Simulation summary

With ωB97M-V//PBE0-D3(BJ), we obtain for the gas-phase reaction Al(N(CH3)2)Br2 → Al(N(CH3)2)Br + Br (remark: not checked against measurements) a reaction enthalpy at 298 K of 424.4 kJ/mol.
Calculations on an O atom (neighbours Ga at 1.82 Å (which has 4 O), Ga at 1.85 Å (4 O), In at 2.29 Å (5 O)) in a-InGaZnO4 at a low density of 5.24 g/cm³ (defect-free, quenched sample 3, 1 eV broadening, energy scale calibrated to ZnO's measured peak) with r2SCAN with a full core hole (remark: such values missed their lab check; a learned potential made the glass) yield an onset of the O K-edge absorption (where the cross-section reaches 0.25 Mb) of 532.21 eV, a centroid of the O K-edge absorption (over 528 to 548 eV) of 538.62 eV, a peak energy of the O K-edge absorption (1st of 2 peaks) of 534.1 eV and a peak energy of the O K-edge absorption (2nd of 2 peaks) of 537.0 eV.
Calculations on a freestanding 1.16-nm-thick (100)-oriented thin film of Ir [No. 225] (6 atomic layers, with 6.7 H atoms/nm² adsorbed in an ordered layer on the top face, 300 K, current along [001]) with PBEsol + non-self-consistent spin-orbit coupling on rescaled r2SCAN geometries (remark: not checked against measurements) yield a ballistic conductance per width (Fermi level shifted by -0.2 eV) of 19.6 G₀/nm, a ballistic conductance per width (Fermi level shifted by -0.1 eV) of 18.9 G₀/nm, a ballistic conductance per width (Fermi level shifted by +0.1 eV) of 19.8 G₀/nm and a ballistic conductance per width (Fermi level shifted by +0.2 eV) of 19.7 G₀/nm.
Calculations on Cu on the Si site in NbSi2 [No. 180] with RPBE (remark: not checked against measurements) yield a formation energy relative to that of Cu's most stable site (extreme Nb-rich limit, where a native defect costs no energy) of 0.00 eV, a formation energy relative to that of Cu's most stable site (extreme Si-rich limit, where a native defect costs no energy) of 2.25 eV and a formation energy relative to that of Cu's most stable site (chemical potentials midway between their two extremes) of 0.00 eV.
With PBE0-D3(BJ), we obtain for the gas-phase reaction Mo(NtBu)2(OiPr)2 → Mo(NtBu)2(OiPr) + OiPr (remark: not checked against measurements) a bond dissociation enthalpy at 298 K of 378.0 kJ/mol and a reaction entropy at 298 K and 1 bar of 212 J/(mol K).
Calculations on the O-As pair (O_i–As_Si) in 4H-SiC [No. 186] (4H polytype, charge 0, spin 1/2, on the quasi-cubic site of Si, about C1 symmetry, nucleus: C with 4 Si at 1.88 to 1.90 Å, 3.6 Å from the atom with the most spin) with HSE (remark: this charge is never the stable one; probably depends on the cell's size) yield a principal ¹³C hyperfine value (smallest in size) of 31.9 MHz, a principal ¹³C hyperfine value (middle in size) of 32.3 MHz, a principal ¹³C hyperfine value (largest in size) of 32.9 MHz and a core-polarization part of the isotropic ¹³C hyperfine coupling of 0.96 MHz.
Calculations on the first intermediate in the aqueous cleavage of the Ge-H bond of GeH(SiH3)(OH)-H (a cluster model of SiGe) by F⁻ (3 further explicit waters, etchant at 1 mol/L, associative path; at this point: adduct) with ωB97M-V/SMD//B3LYP-D4 yield a Ge-H Wiberg bond order (bond to the leaving group) of 0.94, an intrinsic atomic orbital charge on the central Ge of 0.67 e, an intrinsic atomic orbital charge on the leaving H of -0.11 e and a Ge-F Wiberg bond order (new bond) of 0.24.
Calculations on monoclinic (P21/c) HfO2 (clamped to the polar phase's (101) plane at +3% biaxial strain, in its own lowest orientation) with r²SCAN (remark: not checked against measurements) yield a mean static permittivity (at fixed strain) of 17.7, a static permittivity normal to the film (at fixed strain, with its long axis at about 45° to the film's normal, its twofold axis in the film's plane and the normal within its obtuse angle) of 19.3, a mean optical permittivity of 4.66, a lowest principal static permittivity (at fixed strain) of 14.6, a middle principal static permittivity (at fixed strain) of 18.3 and a highest principal static permittivity (at fixed strain) of 20.3.
With optB88-vdW//rev-vdW-DF2, we obtain for *MoO2Cl2 → *MoO2Cl + *Cl on Mo(110) predosed with oxygen to 6.2 atoms nm⁻² (1.12 nm² cell) (remark: the same calculation in rev-vdW-DF2 missed its lab check on clean surfaces' barriers; the layer rearranges into a higher form than its reference, and a lower one may exist; an adsorbed state may be short-lived; it may split as it lands; no saddle, and the path may rise further) an energy of the proposed path's top above the adsorbed reactant of 0.05 eV.
Calculations on W on the Al site in YAG (Y3Al5O12) (on the 16a site with 6 O neighbours at a mean 1.92 Å) with DD-RSH-CAM (remark: spin-orbit coupling matters here, and is left out; less sure for a partly filled d or f shell; a charge may not be stable; the carriers may be the host's own; the host's gap may be too wide) yield a transition level above valence band (-1/-2) of 7.88 eV, a transition level below conduction band (-1/-2) of 0.21 eV, a transition level above valence band (-2/-3) of 7.99 eV and a transition level below conduction band (-2/-3) of 0.10 eV.
With r2SCAN+rVV10, we obtain for CH4 adsorbed on bare α-MoO3(010) (coverage 0.77 per nm², intact) a shortest nonbonded distance from adsorbate H to surface Mo of 3.56 Å and a largest change in C-H bond length on adsorption of 0.002 Å.
Calculations on an isolated pair of neutral Sn and Ta atoms (lowest electronic state found, the interaction energy over the bare nuclei's repulsion) with scalar-relativistic r2SCAN (remark: not checked against measurements) yield a screening function (0.9 Å apart) of 0.00749 and a screening function (1 Å apart) of 0.00527.